DFT results

When Zr₂Y₂S₇ in C2/m is calculated with MACE-MPA-0 (machine-learned potential), the heat of formation is -1.64 eV/atom.

When MgCd₅S₃Te₃ in Cm is calculated with HSE06, the heat of formation is -0.74 eV/atom.

When GePb₂ in P-3m1 is calculated with PBEsol, the heat of formation is 0.18 eV/atom.

We ran MACE-MPA-0 (machine-learned potential) on HgPb3Se2Te2 in Cmmm and found that its heat of formation is -0.37 eV/atom.

We ran HSE06 on AlCd₂AuTe₄ in I-42m and found that its heat of formation is -0.49 eV/atom.

We ran OFR2 on Nb₃HfSi₂Sn₂ in P-6m2 (remark: doubtful: it includes the strain energy of another functional's geometry) and found that its heat of formation is -0.28 eV/atom.

When Pt6Cu3AlIn2 in C2/m is calculated with BEEF-vdW (remark: doubtful: it includes the strain energy of another functional's geometry), the heat of formation is -0.42 eV/atom.

When PbCs₂F₆ in Fm-3m is calculated with r²SCAN, the heat of formation is -2.63 eV/atom.